DFT results

Within harmonic transition-state theory on optB88-vdW//rev-vdW-DF2, H loss from adsorbed cyclopentadienyl to give cyclo[CCHCHCHCH]* and H* on Ru(101̄5) (remark: the same calculation in rev-vdW-DF2 missed its lab check on barriers) is found to have a log10 of the forward rate constant in s⁻¹ (200 °C) of 8.9, a log10 of the forward rate constant in s⁻¹ (300 °C) of 9.6, a log10 of the forward rate constant in s⁻¹ (400 °C) of 10.1 and a log10 of the backward rate constant in s⁻¹ (300 °C, per site at unit coverages) of 6.6. Within harmonic transition-state theory on RPBE//rev-vdW-DF2, the reaction MoHCp(CO)2* → MoHCp(CO)* + CO* on Mo(110) is found to have a log10 of the forward rate constant in s⁻¹ (200 °C) of 8.8, a log10 of the forward rate constant in s⁻¹ (300 °C) of 9.5, a log10 of the forward rate constant in s⁻¹ (400 °C) of 10.1 and a log10 of the backward rate constant in s⁻¹ (300 °C, per site at unit coverages) of 8.6.